Calculated properties

Calculations on NiSi (space group Pmmn) with LAK (remark: doubtful: it includes the strain energy of another functional's geometry) yield a formation energy of -0.29 eV/atom. When NiSi (Pnma) is measured, the formation enthalpy is -89.6 kJ/mol, or -0.464 eV/atom (298 K).

Calculations on W$_2$Si$_3$C$_5$ (space group R3m, No. 160) with PBE (remark: doubtful: it includes the strain energy of another functional's geometry) yield a formation energy of 0.10 eV/atom.

With vdW-DF-cx, we obtain for HfVO4 (space group R-3m) (remark: doubtful: it includes the strain energy of another functional's geometry) a formation energy of -2.90 eV/atom.

Calculations on an atomically thin sheet of ScBiSeTe$_2$ with LDA (remark: doubtful: it includes the strain energy of another functional's geometry) yield a formation energy of -0.74 eV/atom.

Calculations on alpha-lead fluoride (space group Pnma, No. 62) with rev-vdW-DF2 yield a formation energy of -2.47 eV/atom. When it is measured, the formation enthalpy is -664 kJ/mol (orthorhombic).

Calculations on Mo$_2$NbTaP$_4$ (space group Pmm2, No. 25) with LAK (remark: doubtful: it includes the strain energy of another functional's geometry) yield a formation energy of -0.79 eV/atom.

With PBE, we obtain for Zr₄BNS₂ (space group P-3m1) (remark: doubtful: it includes the strain energy of another functional's geometry) a formation energy of -1.49 eV/atom.

Calculations on MgPbS$_2$ (space group I4/mcm, No. 140) with r²SCAN yield a formation energy of -1.01 eV/atom.